Sr2Ni2As2N (space group C2/m, no. 12) | r2SCAN | interband ε2 (0.5 eV) 56 | interband ε2 (0.75 eV) 26 | interband ε2 (1 eV) 25 | interband ε2 (1.25 eV) 16 | interband ε2 (1.5 eV) 11 | interband ε2 (2 eV) 5.5
LaNiRhGaSn (space group P4/nmm, no. 129) | r2SCAN | interband ε2 (0.5 eV) 63 | interband ε2 (0.75 eV) 42 | interband ε2 (1 eV) 21 | interband ε2 (1.25 eV) 19 | interband ε2 (1.5 eV) 18 | interband ε2 (2 eV) 17
Sc6PdSi2 (space group P-62m, no. 189) | r2SCAN | interband ε2 (0.5 eV) 47 | interband ε2 (0.75 eV) 39 | interband ε2 (1 eV) 36 | interband ε2 (1.25 eV) 25 | interband ε2 (1.5 eV) 21 | interband ε2 (2 eV) 12
Ta7W (space group R-3m) | r2SCAN | interband ε2 (3 eV) 16 | interband ε2 (5 eV) 15
ScRhAu2 (space group I4/mmm) | r2SCAN | interband ε2 (0.5 eV) 38 | interband ε2 (0.75 eV) 27 | interband ε2 (1 eV) 25 | interband ε2 (1.25 eV) 24 | interband ε2 (1.5 eV) 28 | interband ε2 (2 eV) 25
BaIrCu2 (space group R-3m) | r2SCAN | interband ε2 (0.5 eV) 16 | interband ε2 (0.75 eV) 31 | interband ε2 (1 eV) 25 | interband ε2 (1.25 eV) 19 | interband ε2 (1.5 eV) 18 | interband ε2 (2 eV) 17
NiIr2Ge3 (space group R-3c, no. 167) | r2SCAN | interband ε2 (0.5 eV) 58 | interband ε2 (0.75 eV) 27 | interband ε2 (1 eV) 19 | interband ε2 (1.25 eV) 28 | interband ε2 (1.5 eV) 29 | interband ε2 (2 eV) 16
Zr2RhCu (space group P21/m, no. 11) | r2SCAN | interband ε2 (0.5 eV) 68 | interband ε2 (0.75 eV) 54 | interband ε2 (1 eV) 43 | interband ε2 (1.25 eV) 33 | interband ε2 (1.5 eV) 27 | interband ε2 (2 eV) 19
TiNbB2 (space group Amm2, no. 38) | r2SCAN | interband ε2 (0.5 eV) 15 | interband ε2 (0.75 eV) 15 | interband ε2 (1 eV) 18 | interband ε2 (1.25 eV) 20 | interband ε2 (1.5 eV) 22 | interband ε2 (2 eV) 20
BaRh2Al3 (space group Cmcm, no. 63) | r2SCAN | interband ε2 (0.5 eV) 55 | interband ε2 (0.75 eV) 55 | interband ε2 (1 eV) 34 | interband ε2 (1.25 eV) 26 | interband ε2 (1.5 eV) 20 | interband ε2 (2 eV) 13
YAgAu2Al2 (space group P-3m1) | r2SCAN | interband ε2 (0.5 eV) 58 | interband ε2 (0.75 eV) 50 | interband ε2 (1 eV) 27 | interband ε2 (1.25 eV) 18 | interband ε2 (1.5 eV) 19 | interband ε2 (2 eV) 11
Ti6SnBi2 (space group P-62m, no. 189) | r2SCAN | interband ε2 (0.5 eV) 54 | interband ε2 (0.75 eV) 50 | interband ε2 (1 eV) 41 | interband ε2 (1.25 eV) 39 | interband ε2 (1.5 eV) 32 | interband ε2 (2 eV) 13
Y4GeTe3 (space group Cmmm, no. 65) | r2SCAN+rVV10 | interband ε2 (0.5 eV) 12 | interband ε2 (0.75 eV) 5.7 | interband ε2 (1 eV) 7.7 | interband ε2 (1.25 eV) 4.6 | interband ε2 (1.5 eV) 4.4 | interband ε2 (2 eV) 7.2
Nb5Al2Sb (space group I4/mcm) | r2SCAN | interband ε2 (0.5 eV) 73 | interband ε2 (0.75 eV) 52 | interband ε2 (1 eV) 39 | interband ε2 (1.25 eV) 29 | interband ε2 (1.5 eV) 24 | interband ε2 (2 eV) 21
Ba3ZnSi3 (space group Imm2) | r2SCAN | interband ε2 (0.5 eV) 8.3 | interband ε2 (0.75 eV) 13 | interband ε2 (1 eV) 16 | interband ε2 (1.25 eV) 14 | interband ε2 (1.5 eV) 16 | interband ε2 (2 eV) 11
ScMg2Au4Al (space group R-3m, no. 166) | r2SCAN | interband ε2 (0.5 eV) 84 | interband ε2 (0.75 eV) 68 | interband ε2 (1 eV) 51 | interband ε2 (1.25 eV) 37 | interband ε2 (1.5 eV) 23 | interband ε2 (2 eV) 17
Ni3CuAl4 (space group P4/mmm, no. 123) | r2SCAN | interband ε2 (0.5 eV) 43 | interband ε2 (0.75 eV) 13 | interband ε2 (1 eV) 8.5 | interband ε2 (1.25 eV) 8.9 | interband ε2 (1.5 eV) 7.5 | interband ε2 (2 eV) 14
TiNb3Ga2N2 (space group P3m1) | r2SCAN | interband ε2 (3 eV) 16 | interband ε2 (5 eV) 9.9
Zr6AlSn (space group P-6m2) | r2SCAN | interband ε2 (3 eV) 15 | interband ε2 (5 eV) 7.4
BaSr2Ag6 (space group P6/mmm) | r2SCAN | interband ε2 (3 eV) 5.3 | interband ε2 (5 eV) 3.5
Ca2Cu4AgGe3 (space group P-4m2) | r2SCAN | interband ε2 (0.5 eV) 75 | interband ε2 (0.75 eV) 43 | interband ε2 (1 eV) 25 | interband ε2 (1.25 eV) 21 | interband ε2 (1.5 eV) 19 | interband ε2 (2 eV) 10
BaSr2Al5 (space group P63/mmc, no. 194) | r2SCAN | interband ε2 (3 eV) 12 | interband ε2 (5 eV) 4.2
Nb4SiBi2 (space group I4/mcm, no. 140) | r2SCAN | interband ε2 (0.5 eV) 38 | interband ε2 (0.75 eV) 30 | interband ε2 (1 eV) 28 | interband ε2 (1.25 eV) 24 | interband ε2 (1.5 eV) 25 | interband ε2 (2 eV) 23
Ti2Co3Ge (space group P63/mmc, no. 194) | r2SCAN | interband ε2 (3 eV) 18 | interband ε2 (5 eV) 8.3